## Ga3Al2N2Sb3 in Cm
LDA results
density of electronic states g(E) within roughly 0.2 eV on either side of the Fermi level: 0.117 states/eV per atom